DFT results

We ran GGA-PBEsol on Fe₇B₃ (space group P6₃mc) and found that its rigidity modulus is 102 GPa and its elastic modulus is 268 GPa.
We ran r²SCAN on NbV₅Au₂ (space group P-4m2) and found that its rigidity modulus is 83 GPa and its elastic modulus is 214 GPa.